Calculations on Ca2Cl3F (space group C2/m) with r²SCAN+rVV10 yield a mass density of 2.49 g/cm^3, an E_compound − E_competing phases of 74 meV atom⁻¹ and a cohesive energy per atom of 4.66 eV per atom.

Calculations on triclinic BaSrGdBiO6 (space group P-1) with DFT-r2SCAN yield a ΔHf of -2.62 eV per atom.

With r²SCAN+rVV10, without spin-orbit coupling, over all directions, we obtain for zinc-blende MgS a conduction-band effective mass of 0.29 m_0.

Calculations on Hg8Cd7IrTe8Se8 (space group P1) with r²SCAN+rVV10 yield a G of 13 GPa and a tensile modulus of 37 GPa.

Calculations on Li2CaGeO4 (space group I-42m) with DFT-HSE06 yield a ΔHf of -2.32 eV per atom.

Calculations on tetragonal Pt2CuSn (space group I4/mmm) with DFT (LDA) yield a magnetic moment of 0.00 Bohr magnetons per atom.

Calculations on tetragonal NdRe2Si2B (space group P4/mmm) with DFT-r2SCAN yield a G of 108 GPa and a tensile modulus of 271 GPa.

Calculations on monoclinic CsTeSe3 (space group P21/c) with DFT-HSE06 yield a calculated lowest direct bandgap of 1.70 eV and a calculated band gap with SOC of 1.37 eV.

Calculations on trigonal Cr6CN2 (space group P-31m) with DFT-r2SCAN yield a ΔHf of -0.29 eV per atom.

With r²SCAN+rVV10, we obtain for rhombohedral Sb3Te4 (space group R-3m) (spin polarization neglected) a volume of 32.0 Å³ per atom.

With DFT-r2SCAN, we obtain for scheelite-type YVO4 (space group I41/a) (element: O, face: (1 1 2)) an E_f(V_O) at the surface of 3.86 eV.

Calculations on the (0001) face of hcp Ru (space group P63/mmc) (sites: 1) with RPA, on RPBE's structures yield an E_ads(H) from the RPA of -0.64 eV, an E_ads(N) from the RPA of -0.78 eV and a ΔΔE_ads(H − N) at the RPA level of 0.14 eV.

Calculations on the (010) face of triclinic PrZr6Sb7O24 (space group P1) with DFT-r2SCAN yield a surface formation energy of 1.01 J/m².

With DFT-r2SCAN, we obtain for orthorhombic CaSn2O3 (space group Pnma) a G of 25 GPa and a tensile modulus of 62 GPa.

Calculations on the (11-21) surface of CePt2B (space group P6222) with RPBE yield a H adsorption energy (RPBE) of -0.45 eV.

With DFT (LDA), we obtain for orthorhombic TiTe5 (space group Cmcm) a ΔHf of -0.36 eV per atom.

Calculations on orthorhombic Li3RhH4 (space group Cmcm) with DFT-r2SCAN yield a bulk elastic modulus of 42 GPa.

With DFT-r2SCAN, we obtain for monoclinic CoTi2S4 (space group C2/m) a bulk elastic modulus of 83 GPa.

Calculations on interstitial oxygen in monoclinic Ni2GeSi (space group P21/m) with DFT-r2SCAN yield a change in cell volume induced by one extra oxygen atom of 12.9 Å^3 and a ΔM_tot of the cell on adding one O atom of 0.00 μ_B.

With DFT-r2SCAN, we obtain for the (010) face of orthorhombic CaNiGa2 (space group Cmcm) a molecular NH3 adsorption energy (DFT, r2SCAN) of -0.82 eV.

Calculations on a dilute solid solution of indium in orthorhombic HfGe (space group Pnma) with DFT-r2SCAN yield an In solution energy E_sol of 1.21 eV, a heat of solution of indium at its solubility limit of 1.21 eV and a change in supercell volume due to one In atom of 8.1 Å^3.

With DFT-r2SCAN, we obtain for the (001) surface of D022-Mn3Ge (space group I4/mmm) a surface formation energy of 1.51 J/m².

With r²SCAN+rVV10, we obtain for the (10-10) face of hexagonal La3AgSnS7 (space group P63) a surface formation energy of 0.76 J/m².

With B3LYP, we obtain for tetragonal Y8ZrV7O32 (space group I-4) (remark: the magnetic order is undecided) a maximum local moment m_max of 0.15 μ_B and a magnetic polarization J of 0.02 T.